Crystal & Case & Theory & Remark & Harmonic-oscillator adsorption free energy at 10 Pa, 200 °C [eV] & Harmonic-oscillator adsorption free energy at 10 Pa, 300 °C [eV] & Harmonic-oscillator adsorption free energy at 10 Pa, 400 °C [eV] \\
\hline
Al(CH3CH(CH2)CH3)F2 adsorbed on Al-terminated Al3Ta(110) & - & RPBE//rev-vdW-DF2 & the same calculation in rev-vdW-DF2 missed its lab check on binding energies & 0.11 & 0.40 & 0.68 \\
adsorbed SiH$_{3}$N(C(CH$_{3}$)(NCH(CH$_{3}$)$_{2}$))(CH(CH$_{3}$)$_{2}$) species on CoSi$_{2}$(111) terminated at its Si layer & - & r2SCAN+rVV10//rev-vdW-DF2 & the same calculation in rev-vdW-DF2 missed its lab check on binding energies & 0.40 & 0.70 & 1.00 \\
cyclo[CH$_{2}$CH$_{2}$CH$_{2}$CH$_{2}$CH$_{2}$CH$_{2}$CHCH]* on Si-terminated PtSi(011) (lattice axes b < a < c) & - & rev-vdW-DF2 & this method missed its lab check on binding energies & -0.43 & -0.14 & 0.15 \\
surface-bound Cl atom on Al-terminated Al$_{3}$Ti(110) & - & rev-vdW-DF2 & this method missed its lab check on binding energies & -2.73 & -2.53 & -2.33 \\
Al(N(CH3)2)2(Me-amd) adsorbed on Al-terminated RuAl(100) & Me-amd: N,N'-dimethylacetamidinate & r2SCAN+rVV10//rev-vdW-DF2 & the same calculation in rev-vdW-DF2 missed its lab check on binding energies & -1.02 & -0.62 & -0.22 \\
Zn(C$_{2}$H$_{5}$)$_{2}$_ads on molybdenum (110) & - & r2SCAN+rVV10//rev-vdW-DF2 & the same calculation in rev-vdW-DF2 missed its lab check on binding energies; some starts fell apart, so it may be short-lived & -0.79 & -0.53 & -0.28 \\
SiCl$_{3}$OCH(CH$_{3}$)$_{2}$ adsorbate on the silicon-terminated (111) face of TiSi$_{2}$ in the C54 structure & - & rev-vdW-DF2 & this method missed its lab check on binding energies & 0.76 & 1.02 & 1.29 \\
HF_ads on iridium (211) & - & r2SCAN+rVV10//rev-vdW-DF2 & the same calculation in rev-vdW-DF2 missed its lab check on binding energies & 0.55 & 0.74 & 0.93 \\
SiF$_{2}$ adsorbate on the Ni/Si-terminated NiSi(111) facet & - & rev-vdW-DF2 & this method missed its lab check on binding energies; some starts fell apart, so it may be short-lived & -0.79 & -0.53 & -0.28 \\
Si$_{3}$H$_{8}$ adsorbate on the Co/Si-terminated CoSi(100) facet & - & r2SCAN+rVV10//rev-vdW-DF2 & the same calculation in rev-vdW-DF2 missed its lab check on binding energies; an adsorbate has partly split; some starts fell apart, so it may be short-lived; the slab's lower magnetic state isn't used & -2.55 & -2.24 & -1.94 \\
C2H2 adsorbed on Si-terminated TaSi2(10-12) & - & optB88-vdW//rev-vdW-DF2 & the same calculation in rev-vdW-DF2 missed its lab check on binding energies & -1.28 & -1.01 & -0.75 \\
CH$_{3}$NHCHCH$_{2}$_ads on cobalt (0001) & - & optB88-vdW//rev-vdW-DF2 & the same calculation in rev-vdW-DF2 missed its lab check on binding energies & -0.03 & 0.26 & 0.54 \\